DFT results

Ge3SiS8 (R-3m, no. 166) by PET-OMAD-S (machine-learned potential) -> lowest optical phonon at the zone centre (negative if imaginary) 95.43 cm⁻¹
Na3Cl2I (P-3m1, no. 164), biaxial ε∥ = +1.6%, (0001) plane by GGA-PBE -> lowest optical phonon at the zone centre (negative if imaginary) 56.37 cm⁻¹, mean electronic relative permittivity 2.813
In3NPAs (P3m1, no. 156) by GGA-PBEsol -> lowest optical phonon at the zone centre (negative if imaginary) 36.97 cm⁻¹
HfSSe (P2/m, no. 10), biaxial ε∥ = +1.5%, (100) plane by MACE-MPA-0+D3(BJ) (machine-learned potential) -> lowest optical phonon at the zone centre (negative if imaginary) 52.90 cm⁻¹
TiSiC2 (P3m1, no. 156), biaxial ε∥ = -2%, (0001) plane by GGA-PBE -> lowest optical phonon at the zone centre (negative if imaginary) 183.7 cm⁻¹
Bi2Ru2Ba (I4/mmm, no. 139) by revPBE -> lowest optical phonon at the zone centre (negative if imaginary) 52.23 cm⁻¹
GaIn2Sb3 (P3m1, no. 156) by SevenNet-l3i5 (machine-learned potential) -> lowest optical phonon at the zone centre (negative if imaginary) 27.65 cm⁻¹
CuAu-ordered AlGaAs2, biaxial ε∥ = -1%, (001) plane by GGA-PBEsol -> lowest optical phonon at the zone centre (negative if imaginary) 79.51 cm⁻¹
Ti2MoCo (P4/mmm) by GGA-PBEsol -> lowest optical phonon at the zone centre (negative if imaginary) 138.8 cm⁻¹
In2SiF6 (Fm-3m, no. 225) by DFT-LDA -> lowest optical phonon at the zone centre (negative if imaginary) 60.43 cm⁻¹
La2S2Te (P-3m1) by GGA-PBE -> lowest optical phonon at the zone centre (negative if imaginary) 73.72 cm⁻¹
MgZnO2 (P-4m2), +0.5% biaxial strain in the (001) plane by GGA-PBE -> lowest optical phonon at the zone centre (negative if imaginary) 182.7 cm⁻¹